clean InP(110) surface, O atom (bonded to C, and to In of the surface; accepting an H bond from O) of intact adsorbed hexafluoroacetylacetone (enol), adsorption density 0.68 nm⁻² by HSE06 ΔSCF on r2SCAN+rVV10 geometries (remark: not checked against measurements) → core-level O 1s binding-energy shift relative to O bonded to C in gaseous Hhfac -2.96 eV
H/Si(100)-(2×1) (1 ML, one H per dimer atom), O atom (bonded to Mo, and to Si of the surface) of intact adsorbed MoOCl4, adsorption density 0.85 nm⁻² by r2SCAN ΔSCF on r2SCAN+rVV10 geometries (remark: not checked against measurements; partly dissociated, with a bond stretched by over 18%; at best metastable, as a reacted form is lower; a bond of the surface opens) → ΔBE(O 1s) vs. O bonded to Mo in MoOCl$_4$(g) -3.45 eV, initial-state contribution to the oxygen 1s chemical shift from oxygen bonded to molybdenum in MoOCl$_4$ vapour -2.32 eV, final-state term of ΔBE(O 1s) vs. gas-phase MoOCl$_4$ (reference O bonded to Mo) -1.13 eV